At the anisotropic Eliashberg theory in r2SCAN level, GeHfRh in P6̄2m shows a superconducting temperature by anisotropic Eliashberg theory in r2SCAN of 3.8 K. According to PET-OMAD, half-Heusler AsIrZr in F4̄3m has a rise of pressure for each kelvin at fixed volume and 300 K by a learned potential of 3.78 MPa/K.